[HSE06 hybrid DFT] monoclinic ZrO2 (P2_1/c, no. 14), Ga-on-Zr substitution complexed with an O vacancy defect, charge -2, spin 1/2, on the O site with 3 Zr at a mean 2.09 Å, about C1 symmetry, nucleus: O with 4 Zr at 2.15 to 2.27 Å, 3.98 Å from the atom with the most spin: isotropic hyperfine interaction with the oxygen-17 nucleus = -1.93 MHz, uniaxial hyperfine constant b of the oxygen-17 nucleus (A∥ = a + 2b) = -2.49 MHz, e²qQ/h for ¹⁷O = -0.61 MHz, EFG asymmetry parameter η = 0.22, ∫(ρ↑ − ρ↓) dV over the atom's Voronoi cell = 0.031 electrons, Np↑ − Np↓ in the atom's PAW sphere = 0.009 electrons
[PBEsol on HSE06 geometries] rutile SnO2 (P4_2/mnm, no. 136), Hg-on-Sn substitution, charge -1, spin 1/2, about C2h symmetry, nucleus: O with 3 Sn at 2.05 to 2.08 Å, 4.69 Å from the atom with the most spin, mean of 2 alike: isotropic hyperfine interaction with the oxygen-17 nucleus = -11.1 MHz, uniaxial hyperfine constant b of the oxygen-17 nucleus (A∥ = a + 2b) = -3.65 MHz, e²qQ/h for ¹⁷O = 6.54 MHz, ∫(ρ↑ − ρ↓) dV over the atom's Voronoi cell = 0.022 electrons
[PBEsol on HSE06 geometries] low quartz (SiO2), Hf-on-Si substitution complexed with a Hf-on-Si substitution, charge -1, spin 1/2, about C1 symmetry, nucleus: O with 1 Si at 1.59 Å and 1 Hf at 1.95 Å, 1.95 Å from the atom with the most spin: isotropic hyperfine interaction with the oxygen-17 nucleus = -22.1 MHz, uniaxial hyperfine constant b of the oxygen-17 nucleus (A∥ = a + 2b) = -1.94 MHz, e²qQ/h for ¹⁷O = -2.52 MHz, ∫(ρ↑ − ρ↓) dV over the atom's Voronoi cell = 0.021 electrons
[DD-PBE0 on HSE06 geometries] monoclinic HfO2 (P2_1/c, no. 14), Rh-on-Hf substitution, charge -2, spin 1/2, about C1 symmetry, nucleus: O with 2 Hf at 1.98 Å and 1 Rh at 2.20 Å, 2.2 Å from the atom with the most spin: isotropic hyperfine interaction with the oxygen-17 nucleus = -61.4 MHz, uniaxial hyperfine constant b of the oxygen-17 nucleus (A∥ = a + 2b) = -16.2 MHz, e²qQ/h for ¹⁷O = -1.31 MHz, ∫(ρ↑ − ρ↓) dV over the atom's Voronoi cell = 0.096 electrons
[HSE06 hybrid DFT] alpha-quartz GeO2 (P3_121, no. 152), Y-on-Ge substitution complexed with an Y-on-Ge substitution, charge -1, spin 1/2, about C1 symmetry, nucleus: O with 2 Ge at 1.73 to 1.80 Å, 2.53 Å from the atom with the most spin (remark: this charge is never the stable one): isotropic hyperfine interaction with the oxygen-17 nucleus = 4.34 MHz, uniaxial hyperfine constant b of the oxygen-17 nucleus (A∥ = a + 2b) = -8.84 MHz, e²qQ/h for ¹⁷O = -7.40 MHz, EFG asymmetry parameter η = 0.57, ∫(ρ↑ − ρ↓) dV over the atom's Voronoi cell = 0.044 electrons, Np↑ − Np↓ in the atom's PAW sphere = 0.041 electrons
[PBEsol on HSE06 geometries] corundum (Al2O3), Bi-on-Al substitution, charge +1, spin 1/2, about C3 symmetry, nucleus: O with 3 Al at 1.84 to 1.98 Å and 1 Bi at 2.08 Å, 2.08 Å from the atom with the most spin, mean of 3 alike: isotropic hyperfine interaction with the oxygen-17 nucleus = -54.9 MHz, uniaxial hyperfine constant b of the oxygen-17 nucleus (A∥ = a + 2b) = -28.8 MHz, ∫(ρ↑ − ρ↓) dV over the atom's Voronoi cell = 0.165 electrons
[PBEsol on HSE06 geometries] HfZrO4 (Pc, no. 7), Al-on-Zr substitution complexed with a Si-on-Hf substitution, polar orthorhombic phase, Hf and Zr in alternate (001) planes, charge 0, spin 1/2, about C1 symmetry, nucleus: O with 2 Hf at 2.00 to 2.21 Å and 1 Zr at 2.14 Å, 2.87 Å from the atom with the most spin (remark: a lower, rearranged state exists): isotropic hyperfine interaction with the oxygen-17 nucleus = -3.40 MHz, uniaxial hyperfine constant b of the oxygen-17 nucleus (A∥ = a + 2b) = -5.68 MHz, e²qQ/h for ¹⁷O = 1.41 MHz, ∫(ρ↑ − ρ↓) dV over the atom's Voronoi cell = 0.035 electrons
[r2SCAN on HSE06 geometries] hafnon (HfSiO4), antisite Si on the Hf sublattice complexed with an O vacancy defect, charge -1, spin 1/2, about C1 symmetry, nucleus: O with 2 Si at 1.65 to 1.75 Å and 1 Hf at 2.35 Å, 1.75 Å from the atom with the most spin (remark: in a test radical the isotropic part was over 25% off the all-electron value): isotropic hyperfine interaction with the oxygen-17 nucleus = -77.0 MHz, uniaxial hyperfine constant b of the oxygen-17 nucleus (A∥ = a + 2b) = -7.78 MHz
[DD-PBE0 on HSE06 geometries] MgO, Cr-on-Mg substitution, charge +1, spin 3/2, about Oh symmetry, nucleus: O with 1 Cr at 2.02 Å and 5 Mg at 2.12 to 2.21 Å, 2.02 Å from the atom with the most spin, mean of 6 alike: isotropic hyperfine interaction with the oxygen-17 nucleus = 1.25 MHz, uniaxial hyperfine constant b of the oxygen-17 nucleus (A∥ = a + 2b) = 1.51 MHz, e²qQ/h for ¹⁷O = -2.19 MHz, ∫(ρ↑ − ρ↓) dV over the atom's Voronoi cell = 0.022 electrons
[PBEsol on HSE06 geometries] ZnO, Cu-on-Zn substitution complexed with a Mg-on-Zn substitution, charge +1, spin 1, about C1 symmetry, nucleus: O with 1 Cu at 1.89 Å, 1 Mg at 1.97 Å and 2 Zn at 2.03 to 2.04 Å, 1.89 Å from the atom with the most spin: isotropic hyperfine interaction with the oxygen-17 nucleus = -6.21 MHz, uniaxial hyperfine constant b of the oxygen-17 nucleus (A∥ = a + 2b) = -7.16 MHz, ∫(ρ↑ − ρ↓) dV over the atom's Voronoi cell = 0.141 electrons
[r2SCAN on HSE06 geometries] β-Ga2O3, Hf-on-Ga substitution complexed with a Ga vacancy defect, charge 0, spin 1, on the Ga site with 4 O at a mean 1.84 Å and the Ga site with 4 O at a mean 1.84 Å, about C2h symmetry, nucleus: O with 4 Ga at 1.88 to 2.10 Å, 2.77 Å from the atom with the most spin, mean of 4 alike (remark: in a test radical the isotropic part was over 25% off the all-electron value): isotropic hyperfine interaction with the oxygen-17 nucleus = -2.24 MHz, uniaxial hyperfine constant b of the oxygen-17 nucleus (A∥ = a + 2b) = -2.75 MHz
[DD-PBE0 on HSE06 geometries] bixbyite In2O3 (Ia-3, no. 206), Al-on-In substitution complexed with a Ga-on-In substitution, charge +1, spin 1/2, on the In site with 6 O at a mean 2.18 Å and the In site with 6 O at a mean 2.19 Å, about C1 symmetry, nucleus: O with 1 Al at 1.96 Å and 2 In at 2.22 to 2.35 Å, with the most spin: isotropic hyperfine interaction with the oxygen-17 nucleus = -47.0 MHz, uniaxial hyperfine constant b of the oxygen-17 nucleus (A∥ = a + 2b) = -121 MHz, e²qQ/h for ¹⁷O = -12.8 MHz, ∫(ρ↑ − ρ↓) dV over the atom's Voronoi cell = 0.799 electrons
[DD-PBE0 on HSE06 geometries] InGaZnO4 (P2/m, no. 10), W-on-In substitution complexed with antisite Zn on the Ga sublattice, Ga and Zn ordered in rows, charge 0, spin 1, on the In site with 6 O at a mean 2.19 Å, about Cs symmetry, nucleus: O with 1 W at 2.03 Å, 1 Zn at 2.05 Å and 2 In at 2.19 to 2.24 Å, 2.03 Å from the atom with the most spin, mean of 2 alike (remark: sensitive to the k-mesh): isotropic hyperfine interaction with the oxygen-17 nucleus = -1.06 MHz, uniaxial hyperfine constant b of the oxygen-17 nucleus (A∥ = a + 2b) = -2.64 MHz, e²qQ/h for ¹⁷O = 0.72 MHz, ∫(ρ↑ − ρ↓) dV over the atom's Voronoi cell = 0.049 electrons
[r2SCAN on HSE06 geometries] zircon (ZrSiO4), P-on-Si substitution complexed with an Y-on-Zr substitution, charge +1, spin 1/2, about Cs symmetry, nucleus: O with 1 Si at 1.69 Å, 1 Zr at 2.28 Å and 1 Y at 2.50 Å, with the most spin (remark: in a test radical the isotropic part was over 25% off the all-electron value): isotropic hyperfine interaction with the oxygen-17 nucleus = -54.8 MHz, uniaxial hyperfine constant b of the oxygen-17 nucleus (A∥ = a + 2b) = -71.8 MHz
[r2SCAN on HSE06 geometries] hexagonal La2O3, Si-on-La substitution complexed with an O vacancy defect, charge 0, spin 1/2, on the O site with 4 La at a mean 2.39 Å, about Cs symmetry, nucleus: O with 4 La at 2.33 to 2.43 Å, 2.43 Å from the atom with the most spin, mean of 2 alike (remark: this charge is never the stable one; in a test radical the isotropic part was over 25% off the all-electron value): isotropic hyperfine interaction with the oxygen-17 nucleus = -4.53 MHz, uniaxial hyperfine constant b of the oxygen-17 nucleus (A∥ = a + 2b) = -3.70 MHz